First-principles data

Crystal, Space group, Case, Theory, Remark, Result
InP, F-43m, "recoiling P atom, bonded to 4 In, 144-atom cell at 0 K, kicked about 3° off [-1-1-1], 3° from pointing at a bonded neighbour, on a line that passes 0.1 Å from the In atom 2.5 Å ahead, one trajectory after a recoil of 17.2 eV", r2SCAN molecular dynamics, "may be off, as a trajectory didn't conserve energy well", potential energy over the perfect crystal's (at 4.39 fs) 1.59 eV; potential energy over the perfect crystal's (at 5.53 fs) 2.79 eV; potential energy over the perfect crystal's (at 7.99 fs) 6.91 eV; potential energy over the perfect crystal's (at 12.92 fs) 14.38 eV; potential energy over the perfect crystal's (at 18.62 fs) 5.25 eV; potential energy over the perfect crystal's (at 26.02 fs) 0.82 eV
"indium zinc oxide (amorphous, 5 In per 1 Zn)", -, "In atom (bonded to 6 O; 3.73 Å from the defect) at interstitial H (charge -1; as H on metal; nearest metals In at 1.8 Å, In at 1.9 Å, In at 2.1 Å, Zn at 3.1 Å and In at 3.4 Å)", r2SCAN, "such values missed their lab check, which had only other elements; a learned potential made the glass; the structure isn't a minimum in HSE06; usually not the lowest form at this charge; the sign means little, as η is near 1", quadrupole coupling C_Q of ¹¹⁵In 161 MHz; field-gradient asymmetry η 0.94
hydroxylated (-111) face of monoclinic-phase ZrO2 bearing 4.5 bridging OH groups per square nanometer, -, "surface O atom (bonded to 3 Zr, and to Si of the adsorbate; 0.8 Å below the adsorbate-free surface's top heavy atom) beside intact adsorbed Si(nPr)(OMe)3, adsorbate coverage of 0.75 per nm²", r2SCAN+rVV10, a bond of the surface opens, shortest bond length O-Zr 2.27 Å; longest bond length O-Zr 2.43 Å; bond length O-Si (to the adsorbate) 1.73 Å
pre-reactive complex for gas-phase ligand exchange between AlH(CH3)2 and BBr3 to form AlH(CH3)Br and BBr2CH3, -, S = 0, ωB97X-D3(BJ), -, Al-C distance (bond that the reaction breaks) 1.93 Å; Al-C Mayer bond order (bond that the reaction breaks) 1.18; B-Br distance (bond that the reaction breaks) 2.14 Å; B-Br Mayer bond order (bond that the reaction breaks) 0.72; Al-Br distance (bond that the reaction forms) 2.40 Å; Al-Br Mayer bond order (bond that the reaction forms) 0.68
(0001) surface of β-Si3N4 bearing 6.0 NH2 and 6.0 NH per square nanometer, -, "band of the C-C stretch of CH bonded to two C and Ru (mixed with the bend of CH bonded to two C and Ru; 2 modes per cell) at the reacting site after the step N-H* + Ru(EtCp)(dmpd) → N-Ru(EtCp)* + Hdmpd (dmpd = 2,4-dimethylpentadienyl), A_cell = 1.5 nm²", PBEsol, such values missed their lab check in r2SCAN+rVV10; the product may have lower forms, harmonic wavenumber (intensity-weighted mean) 1357 cm-1
2H-molybdenum(IV) telluride, -, Co interstitial, r2SCAN+rVV10, -, "distance from the Co atom to its nearest neighbour, Mo (charge 0) 2.34 Å; distance from the Co atom to its nearest neighbour, Mo (charge -1) 2.34 Å"
hexagonal Sc2Al, P63/mmc, "chemical (antisite) disorder, chemical long-range order 0.01 on a scale from 0 for random to 1 for ordered", PBEsol, "the lattice partly rebuilt itself on relaxing; a cell changed shape, which a film might not allow", typical distance from Al to the nearest Al 2.71 Å; typical distance from Al to the nearest Sc 2.85 Å; typical distance from Sc to the nearest Sc 2.99 Å
a-InGaZnO4 at a low density of 5.53 g/cm³, -, "O atom (bonded to 3 In; 3.17 Å from the defect) at an O vacancy with one H 2.7 Å away (charge -1; as H on metal; the missing O was bonded to 2 In and 1 Zn; the metals nearest to the vacant site are Zn at 1.7 Å, In at 1.7 Å, In at 2.3 Å, Zn at 3.2 Å and In at 3.3 Å)", HSE06 on r2SCAN geometries, "such values missed their lab check; a learned potential made the glass; metals trap two of the electrons, and in HSE06 such forms are almost never as stable as charge +1", quadrupole coupling C_Q of ¹⁷O 4.04 MHz
cubic Mo3Al, Pm-3n, "vacancy-mediated migration of Cd, substituting for Mo, as a complex with a vacant Mo site", PBEsol on r2SCAN geometries, the same calculation in r2SCAN missed its lab check; an upper bound, activation energy of diffusion at a fixed vacancy concentration 2.40 eV
α-quartz silicon(IV) oxide, P3221, "C replacing O next to P replacing Si, spin-polarized, total moment 2 μB at charge state +1 and 1 μB at charge state 0", r2SCAN, such values missed their lab check, "relaxation energy (charge +1, from the geometry of charge 0) 1.27 eV; Huang Rhys factor (charge +1, from the geometry of charge 0) 22; effective phonon energy (charge +1, along the +1/0 configuration coordinate) 50 meV; relaxation energy (charge 0, from the geometry of charge +1) 1.33 eV; Huang Rhys factor (charge 0, from the geometry of charge +1) 22; effective phonon energy (charge 0, along the +1/0 configuration coordinate) 51 meV"
"indium gallium oxide (amorphous, 1 In per 2 Ga)", -, "O atom (neighbours Ga at 1.82 Å (which has 5 O), Ga at 1.85 Å (4 O), In at 2.09 Å (6 O); 3.66 Å from the defect) at interstitial H (charge -1; as H on metal; nearest metals Ga at 1.5 Å, Ga at 1.9 Å, Ga at 2.8 Å, In at 3.0 Å and Ga at 3.1 Å)", r2SCAN, "not checked against measurements; a learned potential made the glass; usually not the lowest form at this charge; without the cell's charged background, about 0.2 eV higher per unit of positive charge; with the core hole its sign may differ", initial-state O 1s binding-energy shift (relative to its element's mean in the defect-free film) -0.30 eV; initial-state O 1s binding-energy shift (relative to the same atom without the defect) -0.32 eV
In vacancy near the interface of HfO2 on In-terminated InAs(001), -, "6.7 Å into the InAs from interface 2, the lower cation-terminated (001) face of InAs against HfO2, at a site bonded to 4 As", r2SCAN, one site in one model; a broken-symmetry spin state; the same calculation in HSE06 missed its lab check, effective correlation energy U (charge -2) 0.34 eV